First-principles data

At the WC level, Ba2 N4 Sb1 V1 (space group P4mm) (remark: doubtful: it includes the strain energy of another functional's geometry) shows a ΔEf of -0.52 eV/atom. At the DFT-HSE06 level, Co2 Mo1 Ni1 Si5 (space group Cm) (remark: doubtful: it includes the strain energy of another functional's geometry) shows a ΔEf of -0.28 eV/atom. At the OFR2 level, Pt5 Sb1 Sn1 (space group P4/mmm) shows a ΔEf of -0.32 eV/atom. At the DFT (LDA) level, Ir1 Se4 Sn1 (space group P2/m) (remark: doubtful: it includes the strain energy of another functional's geometry) shows a ΔEf of -0.32 eV/atom.